First-principles data

* PdNi in Cmcm, #63, ferromagnetic (001) sheets with alternating magnetization: PBEsol calculated band gap 0.00 eV
* Pt2NiPdSe8 in P-1, #2: HSE12 calculated band gap 0.00 eV
* orthorhombic SrMoO3, -0.8% (001) biaxial strain: LDA calculated band gap 0.00 eV
* Nb4Se3S5 in Cm, #8, ordered Cm structure with 58% unlike-atom pairs: rVV10 calculated band gap 0.00 eV